Crystal  Space group  System  Functional  Calculated band gap E_g [eV]
Hf2Ti2C (hafnium titanium carbide)  P-3m1  on the lattice of Hf2Ti2O  HSE  0.00